Calculated properties

Q: What does r2SCAN give for W-site S at the symmetric tilt grain boundary with (114) boundary plane and [1-10] tilt axis in C11b WSi2 (most stable site, one solute atom per 0.82 nm²)?
A: The shortest S-Si distance from the solute is 2.25 Å, the shortest S-W distance from the solute is 2.43 Å, the Bader charge of the S solute is -1.22 e and the S solute Voronoi volume is 14.8 Å3.